Relaxed structures from a DFT study of these cases:
- solid Ti(C9H16NO2)2(NEt2)2 (C9H16NO2 has SMILES COCCCN=C(C)C=C(C)[O-]); molecular crystal, hypothetical packing copied from the Zr analogue
- gaseous Ti(C9H16NO2)2(NEt2)2 (C9H16NO2 has SMILES COCCCN=C(C)C=C(C)[O-]); hypothetical packing copied from the Zr analogue

They can include metastable forms, forms that only their symmetry keeps from distorting, and reference structures, such as a clean host or a free molecule. Many lattices were held, and may come from another functional.

The crystal (TiC26H52N4O4), relaxed in rev-vdW-DF2 with the lattice free:
{"group": "C2/c", "cell": {"a": 20.3, "b": 9.606, "c": 17.102, "beta": 116.53}, "sites": [["C", "8f", 0.0412, 0.1828, 0.6148], ["C", "8f", 0.0531, 0.0553, 0.8634], ["C", "8f", 0.0633, 0.437, 0.3819], ["C", "8f", 0.0656, 0.3126, 0.1288], ["C", "8f", 0.0677, 0.4475, 0.1756], ["C", "8f", 0.1004, 0.4939, 0.9722], ["C", "8f", 0.1085, 0.0863, 0.6516], ["C", "8f", 0.1231, 0.0784, 0.9489], ["C", "8f", 0.1399, 0.4956, 0.726], ["C", "8f", 0.157, 0.3863, 0.784], ["C", "8f", 0.1799, 0.4624, 0.5261], ["C", "8f", 0.2349, 0.3362, 0.8352], ["C", "8f", 0.2437, 0.2219, 0.3916], ["H", "8f", 0.0073, 0.1564, 0.5448], ["H", "8f", 0.0229, 0.3119, 0.0606], ["H", "8f", 0.0243, 0.0385, 0.3708], ["H", "8f", 0.0536, 0.2256, 0.1626], ["H", "8f", 0.0577, 0.3241, 0.3887], ["H", "8f", 0.0602, 0.2906, 0.6162], ["H", "8f", 0.0685, 0.0328, 0.8104], ["H", "8f", 0.0689, 0.4835, 0.5092], ["H", "8f", 0.092, 0.0239, 0.1448], ["H", "8f", 0.0989, 0.4497, 0.3493], ["H", "8f", 0.099, 0.3801, 0.9623], ["H", "8f", 0.1096, 0.108, 0.0023], ["H", "8f", 0.119, 0.2919, 0.1294], ["H", "8f", 0.1415, 0.103, 0.6159], ["H", "8f", 0.1427, 0.1077, 0.7215], ["H", "8f", 0.1561, 0.018, 0.469], ["H", "8f", 0.1565, 0.1617, 0.9402], ["H", "8f", 0.1854, 0.4541, 0.2194], ["H", "8f", 0.2055, 0.2103, 0.4215], ["H", "8f", 0.2057, 0.4738, 0.0866], ["H", "8f", 0.2123, 0.4798, 0.4891], ["H", "8f", 0.2226, 0.1593, 0.3307], ["H", "8f", 0.2256, 0.1013, 0.1776], ["H", "8f", 0.2388, 0.2266, 0.8183], ["H", "8f", 0.2455, 0.332, 0.3751], ["H", "8f", 0.2496, 0.1612, 0.0943], ["N", "8f", 0.0032, 0.1746, 0.8379], ["N", "8f", 0.0076, 0.4953, 0.6723], ["O", "8f", 0.1081, 0.3207, 0.8], ["O", "8f", 0.1832, 0.3188, 0.5496], ["Ti", "4e", 0, 0.3078, 0.75]]}

A free molecule (26 C, 52 H, 4 N, 4 O and 1 Ti atoms), relaxed in rev-vdW-DF2:
87
pbc="F F F"
H -1.592 -3.381 2.189
H -1.347 3.731 -1.74
H -1.475 4.689 5.486
H -2.355 4.98 3.946
H -3.174 4.13 5.302
H -4.057 -4.032 -4.642
H -5.451 -3.106 -3.986
H -4.487 -4.167 -2.902
H -0.407 -4.463 -0.874
H -0.648 -5.035 0.808
H 0.984 -4.593 0.213
H 0.901 4.405 0.798
H 0.315 5.075 -0.757
H 1.902 4.25 -0.653
H -2.034 -0.463 4.037
H -2.588 -2.115 3.657
H -3.339 -0.712 2.866
H -2.993 2.778 -2.805
H -2.969 1.057 -3.273
H -3.778 1.557 -1.78
H 2.703 2.434 1.666
H 4.476 2.245 1.778
H 3.424 1.449 2.973
H 2.595 -3.013 1.185
H 3.003 -3.123 2.923
H 4.083 -2.255 1.804
H 2.749 2.378 -2
H 2.642 2.452 -3.784
H 3.774 1.322 -3.004
H 1.46 -2.928 -2.301
H 3.116 -3.147 -2.937
H 1.971 -2.09 -3.796
H 0.225 3.436 4.281
H -0.655 3.756 2.753
H -1.838 -3.245 -4.035
H -2.278 -3.408 -2.305
H 3.502 0.833 -0.054
H 4.318 -0.144 1.183
H 1.203 -1.447 2.571
H 2.664 -0.662 3.183
H 0.691 1.222 -2.86
H 1.687 0.145 -3.847
H 3.074 -1.614 -0.949
H 3.691 -0.808 -2.405
H -2.23 1.137 2.501
H -1.242 1.849 1.223
H -3.065 -0.507 -1.693
H -1.936 -1.471 -0.738
H -0.171 0.968 3.97
H 0.786 1.678 2.655
H -1.548 -0.764 -3.707
H -0.437 -1.72 -2.708
O -1.81 2.992 4.307
O -3.632 -2.345 -3.476
O 0.359 -2.023 -0.119
O 0.831 1.882 -0.062
C -1.099 -2.568 1.656
C -0.919 2.808 -1.349
C -0.285 -2.904 0.595
C 0.226 2.911 -0.586
C -1.378 -1.233 2.1
C -1.614 1.588 -1.643
N 2.208 -0.283 1.148
N 1.776 -0.191 -1.756
N -0.822 -0.17 1.556
N -1.182 0.408 -1.25
C -2.217 4.265 4.781
C -4.441 -3.474 -3.765
C -0.087 -4.336 0.174
C 0.861 4.244 -0.292
C -2.384 -1.125 3.231
C -2.905 1.753 -2.424
C 3.511 1.729 1.91
C 3.028 -2.467 2.036
C 2.775 1.778 -2.922
C 2.299 -2.419 -2.797
C -0.567 3.048 3.606
C -2.285 -2.709 -3.171
C 3.433 0.5 0.994
C 2.235 -1.178 2.297
C 1.667 0.715 -2.893
C 2.779 -1.238 -1.942
C -1.218 1.145 2.07
C -2.001 -0.763 -1.578
C -0.216 1.66 3.11
C -1.496 -1.457 -2.849
Ti 0.724 -0.086 -0.111

A free molecule (26 C, 52 H, 4 N, 4 O and 1 Ti atoms), relaxed in rev-vdW-DF2:
87
pbc="F F F"
H -3.862 -0.582 -1.867
H 3.072 -2.264 2.043
H 3.463 -4.241 -4.898
H 3.49 -4.813 -3.195
H 2.32 -5.52 -4.362
H -4.991 -1.27 5.238
H -4.685 -3.007 4.888
H -5.362 -1.937 3.611
H -4.223 1.512 0.865
H -4.953 1.168 -0.735
H -3.897 2.596 -0.495
H 4.37 -0.981 -0.898
H 4.87 -1.465 0.754
H 4.69 0.264 0.319
H -1.441 -2.466 -3.521
H -3.154 -2.257 -3.071
H -2.095 -3.31 -2.108
H 1.643 -3.189 3.407
H 0.081 -2.436 3.823
H 0.164 -3.65 2.537
H 3.15 1.205 -2.164
H 3.625 2.858 -2.649
H 2.416 1.968 -3.605
H -1.898 3.259 -1.747
H -1.967 3.317 -3.533
H -0.686 4.192 -2.659
H 3.356 1.997 1.422
H 3.501 2.215 3.192
H 2.825 3.517 2.184
H -0.947 3.326 3.278
H -2.014 2.889 1.912
H -1.557 4.594 2.19
H 3.004 -1.977 -4.146
H 3.065 -2.557 -2.451
H -3.459 0.333 4.247
H -3.863 -0.322 2.628
H 2.08 2.872 -0.669
H 1.395 3.733 -2.061
H -1.06 1.129 -2.784
H 0.169 2.03 -3.679
H 1.577 0.734 2.669
H 1.013 2.234 3.416
H -0.289 3.587 0.271
H 0.785 4.127 1.577
H 0.055 -2.94 -1.943
H 1.163 -2.06 -0.887
H -1.495 -2.251 2.263
H -2.026 -1.054 1.079
H 0.593 -1.33 -3.822
H 1.683 -0.46 -2.724
H -1.071 -0.39 3.928
H -1.593 0.784 2.704
O 1.833 -3.649 -3.725
O -3.327 -1.738 4.058
O -1.73 1.123 0.011
O 2.06 0.066 -0.085
C -2.891 -0.339 -1.434
C 2.351 -1.609 1.554
C -2.831 0.735 -0.57
C 2.823 -0.763 0.572
C -1.789 -1.187 -1.784
C 0.981 -1.724 1.964
N 0.486 1.885 -1.588
N 0.601 2.034 1.347
N -0.563 -0.979 -1.349
N 0.023 -0.968 1.469
C 2.832 -4.598 -4.06
C -4.661 -1.993 4.467
C -4.055 1.539 -0.224
C 4.275 -0.747 0.175
C -2.137 -2.365 -2.676
C 0.703 -2.803 2.994
C 2.78 2.153 -2.581
C -1.29 3.272 -2.664
C 2.87 2.424 2.312
C -1.197 3.553 2.23
C 2.39 -2.397 -3.321
C -3.175 -0.433 3.496
C 1.676 2.728 -1.684
C -0.41 2.016 -2.731
C 1.472 1.816 2.495
C 0.016 3.373 1.308
C 0.472 -1.943 -1.736
C -1.347 -1.212 1.931
C 1.265 -1.452 -2.953
C -1.737 -0.249 3.058
Ti 0.2 0.72 -0.044
